Compound; Symmetry; Functional; max. atomic moment [μB]; Saturation magnetisation μ_0M_s [T]; Unsigned degree of spin polarisation at EF [%]; Ferromagnetic stabilization energy relative to the lowest competing magnetic order [meV per magnetic atom]
Co₇Ti₄Ge₄; P4̄3m, No. 215; r2SCAN; 1.27; 0.34; 43; 19
WCo6Ge; Fm-3m; r2SCAN; 1.30; 0.00; 0.00; -5